| Compound | Space group | Functional | Heat of formation [eV per atom] |
|---|---|---|---|
| RbCuTiN2 | P-4m2 | PET-OMat-S+D3(BJ) (machine-learned potential) | -0.58 |
| tetragonal Ti3Pd5 | P4/mmm | DFT-PBEsol | -0.63 |